DFT results

r²SCAN predicts that SmMoO4 [I41/amd] has a cell volume per atom of 15.8 Å^3/atom.
optB88-vdW predicts that the Hf3TaRh2 (110) surface [P4/mmm, tetragonal] (slab thickness = 4.6 Å) has an electron work function of 3.60 eV.